| Crystal | Symmetry | Theory | Electron effective mass [m_e] |
|---|---|---|---|
| ordered Li2GeSe2.5S0.5 | P1 | GGA-PBE | 0.42 |